DFT results

We ran HSE12s on hexagonal AuAlB4 (P6/mmm, No. 191) (pressure: 9 GPa) and found that its calculated band gap is 0.00 eV.

When monoclinic SnCd2GeP2As2 (C2, No. 5) is calculated with PET-OMat-S (machine-learned potential), the volume is 26.3 Å³ per atom.

When orthorhombic GaInSc3N5 (Imm2, No. 44) is calculated with MN15, the calculated smallest direct gap is 3.840 eV.

We ran DFT (LDA) on Cu2As2O7 (C2/m) (+1.6% uniaxial strain along [001], other dimensions held) (remark: doubtful: the run may have ended in a false, metastable or unconverged electronic or spin state) and found that its magnetic moment is 0.00 μB per atom.